Computed values

At the r2SCAN level, an orthorhombic MnMg9O10(0 1 0) slab in Cmmm shows a surface energy of 1.03 J/m2.